DFT results

| crystal | space group | system | experiment | theory | remark | surface energy per unit area [J m-2] |
|---|---|---|---|---|---|---|
| MgZnO2 (11-20) | R3m, No. 160 | thickness t = 9.8 Å | - | rigid-ion Morse (force field) | - | 1.28 |
| Al2O3 | R3m | (11-20) surface, 4.5 Å film | Al2O3 (phase not stated): mean surface energy = 0.905 J/m² (polycrystal) | PBEsol | - | 1.63 |
| ScGe | Cmcm | (110) surface, 11.1 Å film | - | PBEsol | - | 1.80 |
| HgZnSe2 (11-20) | P3m1, No. 156 | thickness t = 8.3 Å | - | PET-OMAD-S (machine-learned potential) | - | 0.19 |
| TiPtSi2 (100) | Pmn2_1, No. 31 | thickness t = 7.1 Å | - | PBE | - | 1.29 |
| SnSiO4 (100) | P-42_1m, No. 113 | thickness t = 9.1 Å | - | SCAN | doubtful: it includes the strain energy of another functional's geometry | 1.14 |
| Sn (tin) | Fm-3m, No. 225 | (111) face, thickness t = 8.4 Å | Sn (phase not stated): mean surface energy = 0.685 J/m² (at high temperature, zero creep) | PBE | - | 0.30 |
| rock-salt nickel monoxide (001) | - | thickness t = 8.2 Å | - | PBEsol | doubtful | 0.52 |
| RuAsN (100) | Pmn2_1, No. 31 | thickness t = 8.5 Å | - | PBEsol | - | 1.68 |
| HfZr2CN2 (10-10) | P-3m1, No. 164 | thickness t = 5.6 Å | - | PBE | doubtful: it includes the strain energy of another functional's geometry | 2.74 |
| Zr2CoP | P21/m | (010) surface, 5.5 Å film | - | RPBE | doubtful: it includes the strain energy of another functional's geometry | 1.91 |
| TiAl2 | Cmmm | (100) surface, 7.9 Å film | - | PBE | - | 1.74 |
| LaTaO4 | Cmc21 | (010) surface, 22.5 Å film | - | MACE-MPA-0+D3(BJ) (machine-learned potential) | - | 0.99 |
| FeSe (ferrous selenide) | P6_3/mmc, No. 194 | (11-20) face, thickness t = 3.7 Å | - | MACE-MPA-0 (machine-learned potential) | - | 0.12 |
| rock-salt magnesia (110) | - | thickness t = 10.5 Å | MgO (Fm-3m): mean surface energy = 1 J/m² (298 K) | PET-OMAD-S+D3(BJ) (machine-learned potential) | - | 2.90 |
| Ta2NbC3 | I4/mmm | (001) surface, 6.7 Å film | - | SevenNet-0 (machine-learned potential) | - | 1.70 |